First-principles data

formula, symmetry, functional, calculated SOC-corrected minimum direct gap [eV]
Rb6SbO5Cl, F-43m, r2SCAN+rVV10, 1.49
Tl3ScF6, Fm-3m, r²SCAN, 3.41
monoclinic Li3Mg2PaSe6, C2/m, r²SCAN, 1.69
SrHfSi2O7, C2, r²SCAN, 5.74